{"compound": "Ti₅P₂", "space_group": "#15", "method": "r2SCAN meta-GGA", "average volume of titanium atoms by Bader partitioning [Å3]": 12.9, "average volume of phosphorus atoms by Bader partitioning [Å3]": 21.5}